DFT results

AgRh$_2$F$_{11}$ (I4/mcm, tetragonal) by DFT (r2SCAN) => shear modulus 9.5 GPa, Young's modulus 26.3 GPa, Poisson ratio 0.39, density 4.31 g/cm³, hydrostatic bulk modulus 37.5 GPa, universal anisotropy index 11
C$_8$H$_{10}$Mn$_3$N$_8$O$_{10}$ (P2$_1$/c, monoclinic) by r²SCAN+rVV10 => shear modulus 16.8 GPa, Young's modulus 43.2 GPa, Poisson ratio 0.28, density 2.33 g/cm³, hydrostatic bulk modulus 22.3 GPa, universal anisotropy index 3.3
La$_6$Ag$_5$ (Immm, orthorhombic) by DFT (r2SCAN) => shear modulus 11.1 GPa, Young's modulus 30.3 GPa, Poisson ratio 0.37, density 7.05 g/cm³, hydrostatic bulk modulus 36.6 GPa, universal anisotropy index 0.45
Ir$_2$VSi (P4/mmm, tetragonal) by DFT (r2SCAN) => shear modulus 153 GPa, Young's modulus 382 GPa, Poisson ratio 0.25, density 14.3 g/cm³, hydrostatic bulk modulus 256 GPa, universal anisotropy index 0.29